DFT results

crystal  symmetry  system  method  remark  theoretical energy gap [eV]
tetragonal CaAg₆Si₂  P4/mmm, tetragonal  -  SCAN  -  0.00
rhombohedral Na₂InBiI₆  R3, rhombohedral  (0001)-plane biaxial strain: +1%, cell clamped out of plane  DFT (r2SCAN)  -  1.87
orthorhombic Zn₇Cu  Fmmm, orthorhombic  biaxially strained by -1.5% in the (010) plane  hybrid DFT (HSE06)  -  0.00
tetragonal BaCa₂NP  P4/mmm, tetragonal  -  DFT (r2SCAN)  doubtful: the gap is so narrow that the bands may be crossed or inverted  0.03